First-principles data

Compound, Space group, Case, Method, Remark, Result
Al, #225, "Mn-Ti complex formed by replacing two Al atoms with one Mn and one Ti, supercell of 108 sites, antiferromagnetically aligned pair, relaxed distance 4.91 Å, unrelaxed 4.88 Å, 2 shared host neighbours", r²SCAN, this method missed its lab check on indium's pairs in Cu and Ag; may not be converged with the k-mesh, binding energy Eb (positive values indicate an attractive interaction) 0.032 eV
"Ru(EtCp)2 adsorbed on bare Ge(100), with buckled dimers (p(2×2))", -, "coverage 0.78 × 10¹⁴ cm⁻², molecular state", rev-vdW-DF2//r2SCAN+rVV10, "the same calculation in r2SCAN+rVV10 missed its lab check; partly dissociated, with a bond stretched by over 18%", Ead (negative values indicate attraction to the surface) -1.27 eV
the reaction AlH2(N(CH3)3)* → AlH2* + N(CH3)3* on Al/Ru-terminated RuAl(110), -, -, r2SCAN+rVV10//rev-vdW-DF2, this method puts whole depositions too far uphill; the slab's lower magnetic state isn't used, ΔE of reaction with adsorbates at infinite separation 0.61 eV
"bare (001) face of tetragonal-phase SrTiO₃, terminated by a TiO₂ plane", -, "etch step CHF3(g) → CHF2 (on 1 O and 1 Ti) + F (on 1 Ti) (CHF3 breaking its C-F bond), surface unit cell of 1.21 nm²", transition-state theory on HSE06-D3(BJ)//r2SCAN+rVV10, not checked against measurements, "lg(r/s⁻¹) per free surface site at 25 °C, starting from the gas at a pressure of 1 Torr -17.1; lg(r/s⁻¹) per free surface site at 250 °C, starting from the gas at a pressure of 1 Torr -9.2; lg(r/s⁻¹) per free surface site at 600 °C, starting from the gas at a pressure of 1 Torr -4.8; base-10 logarithm of the forward rate constant in s⁻¹ at 25 °C, with the adsorbed state as the initial state -14.2; base-10 logarithm of the forward rate constant in s⁻¹ at 250 °C, with the adsorbed state as the initial state -2.9; base-10 logarithm of the forward rate constant in s⁻¹ at 600 °C, with the adsorbed state as the initial state 3.3"